DFT results

We ran PET-MAD-S 1.6 (machine-learned potential) on the potassium sodium lead nitride KNaPbN$_2$ (space group No. 115) and found that its volume per atom is 20.9 A^3/atom.
When Hg3SSeTe (space group P3m1) is calculated with PBE (remark: doubtful), the volume per atom is 31.5 A^3/atom.